First-principles data

Compound & Case & Method & Remark & Final-state (screening) part of the Zn 2p3/2 shift (relative to the substrate's own line) [eV] \\
\hline
hydroxylated wurtzite ZnO(0001) surface with 5.6 OH per nm² in bridge sites & surface Zn atom (bonded to 3 O, and to N of the adsorbate; 1.3 Å below the adsorbate-free surface's top heavy atom) beside intact adsorbed trisilylamine, adsorption density 0.92 nm⁻² & r²SCAN ΔSCF on r²SCAN+rVV10 geometries & its lab check passed, but had no case like this; the slab has an unscreened polarization field; at best metastable, as a reacted form is lower; a bond of the surface opens & -0.02 \\